{"formula": "AlAs2GaIn2Sb2", "sg": "P1, no. 1", "xc": "r2SCAN+SOC", "remark": "doubtful: it includes the strain energy of another functional's geometry", "energy of mixing from In2GaAlAs4 and In2GaAlSb4 in the I-4 structure [meV/atom]": 15.00}